1. LaSiBi2 (P4/mmm): PET-OMat-S (machine-learned potential) c<sub>44</sub> 18.99 GPa, Poisson's ratio (Hill) 0.366, polycrystalline P-wave velocity 2.952 km s⁻¹, transverse elastic wave velocity in the polycrystal 1.358 km s⁻¹, θ<sub>D</sub> from the mean sound velocity 149.9 K
2. HgSbP (R3m, rhombohedral): vdW-DF-C09 c<sub>44</sub> 18.65 GPa, Poisson's ratio (Hill) 0.336, polycrystalline P-wave velocity 2.982 km s⁻¹, transverse elastic wave velocity in the polycrystal 1.483 km s⁻¹, θ<sub>D</sub> from the mean sound velocity 171.9 K
3. IrCu (I41/amd): SevenNet-0 (machine-learned potential) c<sub>44</sub> 85.77 GPa, Poisson's ratio (Hill) 0.401, polycrystalline P-wave velocity 4.457 km s⁻¹, transverse elastic wave velocity in the polycrystal 1.812 km s⁻¹, θ<sub>D</sub> from the mean sound velocity 258.0 K
4. Sc<sub>2</sub>OsCu (P4/mmm, tetragonal): PET-OMat-S (machine-learned potential) c<sub>44</sub> 56.26 GPa, Poisson's ratio (Hill) 0.290, polycrystalline P-wave velocity 4.639 km s⁻¹, transverse elastic wave velocity in the polycrystal 2.523 km s⁻¹, θ<sub>D</sub> from the mean sound velocity 325.1 K
5. L12 Ni<sub>3</sub>Sn (Pm-3m, cubic): r²SCAN c<sub>44</sub> 108.9 GPa, Poisson's ratio (Hill) 0.298, polycrystalline P-wave velocity 5.564 km s⁻¹, transverse elastic wave velocity in the polycrystal 2.987 km s⁻¹, θ<sub>D</sub> from the mean sound velocity 427.0 K
6. NaFe<sub>2</sub>Sb<sub>2</sub> (I4/mmm, tetragonal): GGA-PBEsol c<sub>44</sub> 9.55 GPa, maximum local spin moment 2.058 μB
7. W2FePt9 (P4/mmm): EAM (force field) c<sub>44</sub> 60.75 GPa, Poisson's ratio (Hill) 0.402, polycrystalline P-wave velocity 3.862 km s⁻¹, transverse elastic wave velocity in the polycrystal 1.561 km s⁻¹, θ<sub>D</sub> from the mean sound velocity 212.4 K
8. Ti<sub>2</sub>ReIr<sub>2</sub>CoAl<sub>2</sub> (P-4m2, tetragonal): MACE-MPA-0 (machine-learned potential) c<sub>44</sub> 121.5 GPa, Poisson's ratio (Hill) 0.307, polycrystalline P-wave velocity 5.801 km s⁻¹, transverse elastic wave velocity in the polycrystal 3.062 km s⁻¹, θ<sub>D</sub> from the mean sound velocity 422.3 K
9. CdZn<sub>3</sub>Se<sub>4</sub> (I-42m, tetragonal): Stillinger-Weber (force field) c<sub>44</sub> 32.43 GPa, Poisson's ratio (Hill) 0.300, polycrystalline P-wave velocity 4.364 km s⁻¹, transverse elastic wave velocity in the polycrystal 2.333 km s⁻¹, θ<sub>D</sub> from the mean sound velocity 269.3 K
10. FeAg<sub>9</sub>Zn<sub>2</sub> (P4/mmm, tetragonal): PET-OMat-S (machine-learned potential) c<sub>44</sub> 37.93 GPa, Poisson's ratio (Hill) 0.387, polycrystalline P-wave velocity 3.569 km s⁻¹, transverse elastic wave velocity in the polycrystal 1.533 km s⁻¹, θ<sub>D</sub> from the mean sound velocity 200.8 K
11. Sr<sub>5</sub>Bi<sub>2</sub>OTe (P4/mmm, tetragonal): SevenNet-0 (machine-learned potential) c<sub>44</sub> 5.55 GPa, Poisson's ratio (Hill) 0.349, polycrystalline P-wave velocity 3.045 km s⁻¹, transverse elastic wave velocity in the polycrystal 1.466 km s⁻¹, θ<sub>D</sub> from the mean sound velocity 151.6 K
12. Ti2Nb3Co5 (P4/mmm), on the lattice of Ti2Nb3Ru5: PET-OMat-S (machine-learned potential) c<sub>44</sub> 51.83 GPa, Poisson's ratio (Hill) 0.395, polycrystalline P-wave velocity 4.481 km s⁻¹, transverse elastic wave velocity in the polycrystal 1.869 km s⁻¹, θ<sub>D</sub> from the mean sound velocity 252.6 K
13. CdPbO3 (R-3): SevenNet-0 (machine-learned potential) c<sub>44</sub> 26.52 GPa, Poisson's ratio (Hill) 0.357, polycrystalline P-wave velocity 4.289 km s⁻¹, transverse elastic wave velocity in the polycrystal 2.020 km s⁻¹, θ<sub>D</sub> from the mean sound velocity 276.1 K
14. Pt<sub>2</sub>SeO (P4/mmm, tetragonal): MACE-MPA-0 (machine-learned potential) c<sub>44</sub> 3.13 GPa, Poisson's ratio (Hill) 0.453
15. RuCo<sub>2</sub>NiAl<sub>2</sub> (P3m1, trigonal): GGA-PBEsol c<sub>44</sub> 83.35 GPa, Poisson's ratio (Hill) 0.300, polycrystalline P-wave velocity 6.537 km s⁻¹, transverse elastic wave velocity in the polycrystal 3.491 km s⁻¹, θ<sub>D</sub> from the mean sound velocity 512.0 K
16. Cd<sub>2</sub>Zn<sub>2</sub>Se<sub>3</sub>Te (P3m1, trigonal): PET-MAD-S 1.6 (machine-learned potential) c<sub>44</sub> 15.66 GPa, Poisson's ratio (Hill) 0.329, polycrystalline P-wave velocity 3.667 km s⁻¹, transverse elastic wave velocity in the polycrystal 1.850 km s⁻¹, θ<sub>D</sub> from the mean sound velocity 205.4 K
17. Ga<sub>5</sub>N<sub>4</sub>P (R3m, rhombohedral): PET-MAD-S 1.6 (machine-learned potential) c<sub>44</sub> 74.00 GPa, Poisson's ratio (Hill) 0.278, Vickers hardness (empirical model) 12.06 GPa, polycrystalline P-wave velocity 6.790 km s⁻¹, transverse elastic wave velocity in the polycrystal 3.766 km s⁻¹, θ<sub>D</sub> from the mean sound velocity 533.3 K
18. ZnAl<sub>4</sub>As<sub>4</sub>Te (R3m, rhombohedral): MACE-MPA-0 (machine-learned potential) c<sub>44</sub> 25.54 GPa, Poisson's ratio (Hill) 0.318, polycrystalline P-wave velocity 5.241 km s⁻¹, transverse elastic wave velocity in the polycrystal 2.706 km s⁻¹, θ<sub>D</sub> from the mean sound velocity 310.7 K
19. BaRa<sub>2</sub>Al<sub>3</sub>Si<sub>3</sub>H<sub>3</sub> (R3, rhombohedral): PET-MAD-S 1.6 (machine-learned potential) c<sub>44</sub> 30.22 GPa, Poisson's ratio (Hill) 0.234, polycrystalline P-wave velocity 4.295 km s⁻¹, transverse elastic wave velocity in the polycrystal 2.530 km s⁻¹, θ<sub>D</sub> from the mean sound velocity 295.4 K
20. MnFeHfSi<sub>2</sub> (I-4m2, tetragonal): GGA-PBEsol c<sub>44</sub> 97.99 GPa, Poisson's ratio (Hill) 0.305, polycrystalline P-wave velocity 6.003 km s⁻¹, transverse elastic wave velocity in the polycrystal 3.182 km s⁻¹, θ<sub>D</sub> from the mean sound velocity 443.9 K
21. Cd<sub>2</sub>MnO<sub>3</sub> (P-3m1, trigonal): PET-OMat-S (machine-learned potential) c<sub>44</sub> 43.57 GPa, Poisson's ratio (Hill) 0.337, polycrystalline P-wave velocity 5.223 km s⁻¹, transverse elastic wave velocity in the polycrystal 2.589 km s⁻¹, θ<sub>D</sub> from the mean sound velocity 368.7 K
22. Al6C3N2 (R-3m): r²SCAN c<sub>44</sub> 103.6 GPa, Poisson's ratio (Hill) 0.230, polycrystalline P-wave velocity 10.46 km s⁻¹, transverse elastic wave velocity in the polycrystal 6.192 km s⁻¹, θ<sub>D</sub> from the mean sound velocity 912.6 K
23. Fe<sub>6</sub>InSi (R-3m, rhombohedral): SevenNet-l3i5 (machine-learned potential) c<sub>44</sub> 24.74 GPa, Poisson's ratio (Hill) 0.407, polycrystalline P-wave velocity 5.051 km s⁻¹, transverse elastic wave velocity in the polycrystal 2.000 km s⁻¹, θ<sub>D</sub> from the mean sound velocity 290.6 K
24. Pb5Sn2Se2Te5 (R3m): SevenNet-l3i5 (machine-learned potential) c<sub>44</sub> 33.39 GPa, Poisson's ratio (Hill) 0.276, polycrystalline P-wave velocity 3.030 km s⁻¹, transverse elastic wave velocity in the polycrystal 1.686 km s⁻¹, θ<sub>D</sub> from the mean sound velocity 174.1 K
25. BaScIn2O6 (R-3): MACE-MPA-0 (machine-learned potential) c<sub>44</sub> 22.23 GPa, Poisson's ratio (Hill) 0.324, polycrystalline P-wave velocity 4.921 km s⁻¹, transverse elastic wave velocity in the polycrystal 2.512 km s⁻¹, θ<sub>D</sub> from the mean sound velocity 331.2 K
26. Nb<sub>2</sub>Os (P-3m1, trigonal): MACE-MPA-0 (machine-learned potential) c<sub>44</sub> 106.0 GPa, Poisson's ratio (Hill) 0.354, polycrystalline P-wave velocity 5.910 km s⁻¹, transverse elastic wave velocity in the polycrystal 2.806 km s⁻¹, θ<sub>D</sub> from the mean sound velocity 368.0 K
27. Nb3TiC2N2 (P3m1): PET-OMat-S (machine-learned potential) c<sub>44</sub> 90.14 GPa, Poisson's ratio (Hill) 0.294, polycrystalline P-wave velocity 7.897 km s⁻¹, transverse elastic wave velocity in the polycrystal 4.266 km s⁻¹, θ<sub>D</sub> from the mean sound velocity 640.1 K
28. KHI<sub>2</sub> (R-3m, rhombohedral): GGA-PBEsol c<sub>44</sub> 0.97 GPa
29. K<sub>2</sub>ZnGeSe<sub>4</sub> (P4/nbm, tetragonal): SevenNet-0 (machine-learned potential) c<sub>44</sub> 5.79 GPa, Poisson's ratio (Hill) 0.312, polycrystalline P-wave velocity 2.723 km s⁻¹, transverse elastic wave velocity in the polycrystal 1.425 km s⁻¹, θ<sub>D</sub> from the mean sound velocity 156.8 K
30. RbIF (I4/mmm, tetragonal): WC c<sub>44</sub> 1.74 GPa
31. Nb2Ta4Mo3 (P-3m1): SevenNet-0 (machine-learned potential) c<sub>44</sub> 28.15 GPa, Poisson's ratio (Hill) 0.440, polycrystalline P-wave velocity 4.454 km s⁻¹, transverse elastic wave velocity in the polycrystal 1.458 km s⁻¹, θ<sub>D</sub> from the mean sound velocity 190.8 K
32. YHf4Mn5 (P4/mmm): PET-OMat-S (machine-learned potential) c<sub>44</sub> 43.99 GPa, Poisson's ratio (Hill) 0.280, polycrystalline P-wave velocity 3.803 km s⁻¹, transverse elastic wave velocity in the polycrystal 2.104 km s⁻¹, θ<sub>D</sub> from the mean sound velocity 273.3 K